We ran DFT-PBEsol on BaPtGaGe2 in I4mm, No. 107 and found that its ΔE_f is -0.7 eV per atom. We ran DFT-PBEsol on PdAuIn3 in P2/c (2 + 2 superlattice) and found that its DOS within ~0.4 eV of E_F is 0.296 states/eV per atom. We ran DFT-HSE06 on LaYOs4 in F-43m, No. 216 (periodic 1/1 multilayer) and found that its DOS within ~0.4 eV of E_F is 0.793 states/eV per atom. When Co2Cu2NiAg in Cm, No. 8 (periodic 2/2 multilayer) is calculated with DFT-PBEsol, the DOS within ~0.4 eV of E_F is 0.886 states/eV per atom, the spin polarisation of the electronic states near the Fermi level is -58.56 % and the largest local magnetic moment (spin contribution) is 1.672 Bohr magnetons. We ran DFT-PBEsol on Lu3InC in Pm-3m, No. 221 and found that its ΔE_f is -0.6 eV per atom. We ran DFT-HSE06 on La2AgAuIn6 in P4mm, No. 99 (periodic 2/2 multilayer) and found that its calculated E_g is 0.0 eV. When CaZnBiH in P3m1, No. 156 is calculated with DFT-HSE06, the ΔE_f is -0.5 eV per atom. When La2FeRuAl6 in P4/mmm, No. 123 (periodic 2/2 multilayer) is calculated with AM05, the DOS within ~0.4 eV of E_F is 0.363 states/eV per atom.